DFT results

When B on Si's site with added H near the interface of HfO2/SiO2 on Si0.75Ge0.25(001) strained to Si (3.1 Å below interface 1 on the Si0.75Ge0.25 side, top SiO2/Si0.75Ge0.25(001) interface) is calculated with HSE06 hybrid DFT (remark: one site in one model; one charge is only metastable; this method missed its lab check), the 0/-1 CTL relative to the Si0.75Ge0.25 VBM is 0.93 eV. When interstitial hydrogen near the SiO2-on-Si0.75Ge0.25(001) interface, Si0.75Ge0.25 strained to Si (d = 0.4 Å from interface 1 into a-SiO2, bonding: 1 Si (q = +1), 1 Si (q = -1)) is calculated with HISS (remark: one site in one model; includes a wider rearrangement of the stack; the same calculation in HSE06 missed its lab check), the +1/-1 CTL relative to the Si0.75Ge0.25 VBM is 1.02 eV.